VMnRu2 (P4/mmm) / r²SCAN / partial DOS of V 3d states at EF per eV and V atom: 0.58 / partial DOS of Mn 3d states at EF per eV and Mn atom: 0.35 / partial DOS of Ru 4d states at EF per eV and Ru atom: 0.54
Hf2RuAu (P4/mmm) / r²SCAN / partial DOS of Hf 5d states at EF per eV and Hf atom: 0.81 / partial DOS of Ru 4d states at EF per eV and Ru atom: 0.28 / partial DOS of Au 5d states at EF per eV and Au atom: 0.13
CaAu2Al3 (C2/m) / r²SCAN / partial DOS of Ca 3d states at EF per eV and Ca atom: 0.42 / partial DOS of Au 5d states at EF per eV and Au atom: 0.081 / partial DOS of Al 3p states at EF per eV and Al atom: 0.40
CaLa2CoSn (P4/mmm) / r²SCAN / partial DOS of Ca 3d states at EF per eV and Ca atom: 0.25 / partial DOS of La 5d states at EF per eV and La atom: 0.61 / partial DOS of La 4f states at EF per eV and La atom: 0.098 / partial DOS of Co 3d states at EF per eV and Co atom: 0.19 / partial DOS of Sn 5s states at EF per eV and Sn atom: 0.008 / partial DOS of Sn 5p states at EF per eV and Sn atom: 0.39
MnPd4PtAs (P4/mmm) / r²SCAN / partial DOS of Mn 3d states at EF per eV and Mn atom: 0.17 / partial DOS of Pd 4d states at EF per eV and Pd atom: 0.16 / partial DOS of Pt 5d states at EF per eV and Pt atom: 0.19 / partial DOS of As 4s states at EF per eV and As atom: 0.045 / partial DOS of As 4p states at EF per eV and As atom: 0.29
SrAg2GaAl (Imm2) / r²SCAN / partial DOS of Sr 4d states at EF per eV and Sr atom: 0.41 / partial DOS of Ag 4d states at EF per eV and Ag atom: 0.055 / partial DOS of Ga 4s states at EF per eV and Ga atom: 0.039 / partial DOS of Ga 4p states at EF per eV and Ga atom: 0.49 / partial DOS of Al 3p states at EF per eV and Al atom: 0.37
Tb2Re3Si5 (P4/mnc) / r²SCAN / partial DOS of Tb 5d states at EF per eV and Tb atom: 0.36 / partial DOS of Re 5d states at EF per eV and Re atom: 0.65 / partial DOS of Si 3p states at EF per eV and Si atom: 0.13
Sc3Zn4Al2 (C2/m) / r²SCAN / partial DOS of Sc 3d states at EF per eV and Sc atom: 1.09 / partial DOS of Zn 3d states at EF per eV and Zn atom: 0.016 / partial DOS of Al 3p states at EF per eV and Al atom: 0.26
Y2Ag5 (Ibam) / r²SCAN / partial DOS of Y 4d states at EF per eV and Y atom: 1.34 / partial DOS of Ag 4d states at EF per eV and Ag atom: 0.052
Ti4Al2CO (P-3m1) / r²SCAN / partial DOS of Ti 3d states at EF per eV and Ti atom: 0.69 / partial DOS of Al 3p states at EF per eV and Al atom: 0.085 / partial DOS of C 2p states at EF per eV and C atom: 0.026 / partial DOS of O 2p states at EF per eV and O atom: 0.15
LaRhPF (P4/nmm) / r²SCAN / partial DOS of La 5d states at EF per eV and La atom: 0.26 / partial DOS of La 4f states at EF per eV and La atom: 0.072 / partial DOS of Rh 4d states at EF per eV and Rh atom: 0.40 / partial DOS of P 3p states at EF per eV and P atom: 0.19 / partial DOS of F 2p states at EF per eV and F atom: 0.010
TiNbV (P4/nmm) / r²SCAN / partial DOS of Ti 3d states at EF per eV and Ti atom: 1.01 / partial DOS of Nb 4d states at EF per eV and Nb atom: 1.03 / partial DOS of V 3d states at EF per eV and V atom: 0.51
NaPtPb2 (Cmcm) / r²SCAN / partial DOS of Pt 5d states at EF per eV and Pt atom: 0.26 / partial DOS of Pb 6s states at EF per eV and Pb atom: 0.070 / partial DOS of Pb 6p states at EF per eV and Pb atom: 0.41
Sr5Mg4Al (P4/mmm) / r²SCAN / partial DOS of Sr 4d states at EF per eV and Sr atom: 0.91 / partial DOS of Al 3p states at EF per eV and Al atom: 0.85
FeNiSb6 (C2/m) / r²SCAN / partial DOS of Fe 3d states at EF per eV and Fe atom: 0.007 / partial DOS of Ni 3d states at EF per eV and Ni atom: 0.005 / partial DOS of Sb 5s states at EF per eV and Sb atom: 0.00 / partial DOS of Sb 5p states at EF per eV and Sb atom: 0.002
BaAuZnSn2 (I-4m2) / r²SCAN / partial DOS of Ba 5d states at EF per eV and Ba atom: 0.34 / partial DOS of Au 5d states at EF per eV and Au atom: 0.10 / partial DOS of Zn 3d states at EF per eV and Zn atom: 0.010 / partial DOS of Sn 5s states at EF per eV and Sn atom: 0.035 / partial DOS of Sn 5p states at EF per eV and Sn atom: 0.45
YPd4Au3 (Pmma) / r²SCAN / partial DOS of Y 4d states at EF per eV and Y atom: 0.32 / partial DOS of Pd 4d states at EF per eV and Pd atom: 0.19 / partial DOS of Au 5d states at EF per eV and Au atom: 0.089
Sr2Pd6GaGe (C2/m) / r²SCAN / partial DOS of Sr 4d states at EF per eV and Sr atom: 0.17 / partial DOS of Pd 4d states at EF per eV and Pd atom: 0.17 / partial DOS of Ga 4s states at EF per eV and Ga atom: 0.031 / partial DOS of Ga 4p states at EF per eV and Ga atom: 0.43 / partial DOS of Ge 4s states at EF per eV and Ge atom: 0.034 / partial DOS of Ge 4p states at EF per eV and Ge atom: 0.51
MgMnGa2 (P4/mmm) / r²SCAN / partial DOS of Mn 3d states at EF per eV and Mn atom: 0.40 / partial DOS of Ga 4s states at EF per eV and Ga atom: 0.062 / partial DOS of Ga 4p states at EF per eV and Ga atom: 0.28
Mg3Rh2Au (P4/mmm) / r²SCAN / partial DOS of Rh 4d states at EF per eV and Rh atom: 0.42 / partial DOS of Au 5d states at EF per eV and Au atom: 0.033
TbPtSn (P-62m) / r²SCAN / partial DOS of Tb 5d states at EF per eV and Tb atom: 0.36 / partial DOS of Pt 5d states at EF per eV and Pt atom: 0.14 / partial DOS of Sn 5s states at EF per eV and Sn atom: 0.027 / partial DOS of Sn 5p states at EF per eV and Sn atom: 0.17
Zr6CoNi (I4/mmm) / r²SCAN / partial DOS of Zr 4d states at EF per eV and Zr atom: 0.64 / partial DOS of Co 3d states at EF per eV and Co atom: 0.25 / partial DOS of Ni 3d states at EF per eV and Ni atom: 0.35
Hf2CuAl3 (R-3m) / r²SCAN / partial DOS of Hf 5d states at EF per eV and Hf atom: 1.20 / partial DOS of Cu 3d states at EF per eV and Cu atom: 0.13 / partial DOS of Al 3p states at EF per eV and Al atom: 0.19
CuGaAl2 (Cmcm) / r²SCAN / partial DOS of Cu 3d states at EF per eV and Cu atom: 0.097 / partial DOS of Ga 4s states at EF per eV and Ga atom: 0.15 / partial DOS of Ga 4p states at EF per eV and Ga atom: 0.32 / partial DOS of Al 3p states at EF per eV and Al atom: 0.25